Calculated properties

Crystal & Case & Method & Remark & Result \\
\hline
hydroxylated wurtzite ZnO(10$\bar{1}$0) (OH_t 3.0 nm⁻², OH_br 3.0 nm⁻², H$_{2}$O 3.0 nm⁻²) & C atom (in C5HF6O2; bonded to O and 2 C; one of 2 alike) of reacted hexafluoroacetylacetone (enol) (split into C5HF6O2 (on Zn) and H (on O)), 0.75 nm⁻² coverage & PBEsol ΔSCF on r2SCAN+rVV10 geometries & its lab check passed, but had no case like this; other products may be lower; less sure, as electrons probably drifted into a level that the hole pulls down & E$_{B}$(C 1s) (adsorbate-free surface E$_{vac}$ = 0, calibrated to one experimental line) 291.98 eV \\
diffusion of tantalum along the Σ3 (111)[1$\bar{1}$0] symmetrical tilt grain boundary in face-centered cubic rhodium & - & r2SCAN & this method missed its lab check & segregation energy relative to the most stable site in bulk Rh (negative = favourable) -0.08 eV \\
gas-phase abstraction by CH$_{3}$ from Ru(cymene)(chd), giving Ru(cyclo[C(C(CH$_{3}$)$_{2}$)CHCHC(CH$_{3}$)CHCH])(chd) and CH$_{4}$ & chd: 1,3-cyclohexadiene, cymene: p-cymene & PBE0-D3(BJ)//ωB97X-D3(BJ) & the same calculation in ωB97M-V missed its lab check on transition metals' reaction enthalpies & enthalpy of reaction at 298 K -77.8 kJ mol⁻¹ \\
hexagonal gallium mononitride & P-P pair ($\mathrm{P_{N}}$–$\mathrm{P_{N}}$), charge +1, spin 1/2, about Cs symmetry, nucleus: Ga with 4 N at 1.93 to 1.95 Å, 5.04 Å from the atom with the most spin, mean of 2 alike & PBEsol on HSE06 geometries & this charge is never the stable one & C$_{Q}$(⁶⁹Ga) -5.22 MHz; spin-up minus spin-down electron count in the atom's Voronoi cell 0.005 electrons \\
aqueous-phase Si–O bond cleavage by H2O in a Si(CH$_{3}$)(OH)$_{2}$-OSiH$_{3}$ cluster model of low-k organosilicate glass & 4 additional explicit water molecules, pure water, associative mechanism & PBE0-D3(BJ)/SMD//B3LYP-D4 & this method missed its lab check; the change with temperature is unreliable & log10 of the Eyring rate constant per bond (s⁻¹) in pure water at 80 °C -3.5; log10 of the Eyring rate constant per bond (s⁻¹) in pure water at 160 °C -2.4 \\
beta-trisilicon tetranitride & Ge-Ge pair ($\mathrm{Ge_{Si}}$–$\mathrm{Ge_{Si}}$), N↑ − N↓ equivalent to 1 μB at q = -1 and 0 μB at q = -2, higher-lying local minimum at q = -2 & HSE06 + one-dimensional multiphonon theory & one charge is never the lowest (negative U); such values missed their lab check badly, and real capture can be far faster & electron-capture cross section of the -1 charge state at 300 K, direct multiphonon process 1.9e-18 cm²; electron-capture cross section of the -1 charge state at 150 K, direct multiphonon process 8.9e-20 cm²; electron-capture cross section of the -1 charge state at 450 K, direct multiphonon process 8.7e-18 cm²; direct multiphonon rate coefficient for electron capture at T = 300 K into the defect with initial charge q = -1 2.6e-11 cm³/s; E$_{a}$ of the electron capture cross section around 300 K, defect initially in charge state -1 0.11 eV \\
aqueous conversion of [Hf(H3SiO4)2(OH)4]²⁻ (octahedral, singlet, ligand bound by 2 O, protonated at O ×6) to [Hf(H2SiO4)(H3SiO4)(OH)3]²⁻ (octahedral, singlet, ligand bound by 3 O, protonated at O ×5) & balanced by liquid water; ligand, in any protonation state: silicate & r2SCAN-D4/SMD//B3LYP-D4 with no outer waters & not checked against measurements & change in standard Gibbs free energy at 25 °C 20.0 kJ mol⁻¹ \\
polar orthorhombic (Pca21) ZrO$_{2}$ with Ge on 6.25% of the cation sites and Sn on 6.25% of the cation sites & zero stress, one Zr$_{28}$Ge$_{2}$Sn$_{2}$O$_{64}$ SQS supercell, best unconstrained minimum-energy path found for switching 32 f.u. & HSE06 on r2SCAN+rVV10 geometries & - & calculated energy gap (at the transition state) 5.52 eV \\